## α-Al2O3 (R-3c), C on O's site next to Cl on O's site, charge 0, spin 1/2, about C1 symmetry, nucleus: Cl with 4 Al at 2.15 to 2.28 Å, part of the defect, 2.62 Å from the atom with the most spin
PBEsol on HSE06 geometries results
³⁵Cl nuclear quadrupole coupling constant e²qQ/h: 13.0 MHz
Voronoi spin population of the atom: 0.065 electrons

## 4H-SiC (P63mc, no. 186), C-Cl pair (C(Si)–Cl(C)), 4H polytype, charge 0, spin 1/2, on the hexagonal site of C and the quasi-cubic site of Si, about Cs symmetry, nucleus: Cl with 3 Si at 2.18 to 2.51 Å, part of the defect, 2.51 Å from the atom with the most spin
HSE results
³⁵Cl nuclear quadrupole coupling constant e²qQ/h: 26.2 MHz
nuclear quadrupole coupling asymmetry η: 0.68
Voronoi spin population of the atom: 0.019 electrons
atomic s spin population ρs (PAW sphere): 0.004 electrons
PAW-sphere p spin population of the atom: 0.010 electrons
integrated d spin density inside the atomic PAW sphere: 0.002 electrons